Computed values

Crystal & Space group & Theory & Remark & Calculated energy gap [eV] \\
\hline
VAu₄ & #87 & DFT (PBEsol) & not the ground state & 0.00 \\